First-principles data

crystal & symmetry & theory & E$_{f}$ [eV per atom] \\
\hline
SbTe$_{5}$ & #166 & rev-vdW-DF2 & 0.02 \\
NbNi4P16 & C2/c & r2SCAN+rVV10 & -0.38 \\